Computed values

Within HSEsol+SOC, KHfO$_3$ (C2/m) is found to have a calculated E$_g$^dir of 5.726 eV.
LiSnF$_3$ (R3m) was studied in DD-r2SCANH, where its calculated E$_g$^dir equals 6.592 eV.
MgCu$_2$SnS$_4$ (P$\bar{4}$2m) (in the MgCu$_2$SnSe$_4$ lattice) was studied in HSE06 hybrid DFT, where its calculated E$_g$^dir equals 0.949 eV. Experiment gives unstrained MgCu2SnS4 (I-42m) a band gap of 1.6 eV.
Within HSE06 hybrid DFT, Si$_2$N$_2$O (Cmc2$_1$) (+1.6% biaxial strain parallel to (100)) is found to have a calculated E$_g$^dir of 6.418 eV.
GaAl4SbAs4 (Imm2) (at 6 GPa) was studied in HSE06 hybrid DFT, where its calculated E$_g$^dir equals 1.350 eV.
Within PBEsol+D3, ordered BeMgS$_{0.5}$Te$_{1.5}$ (P$\bar{4}$m2) is found to have a calculated E$_g$^dir of 1.699 eV.
Within DFT (PBEsol), Rb$_4$AuI$_3$ (Cmmm) is found to have a calculated E$_g$^dir of 3.337 eV.
SrSnV2O8 (P-3m1) was studied in DD-RSH-CAM, where its calculated E$_g$^dir equals 6.989 eV.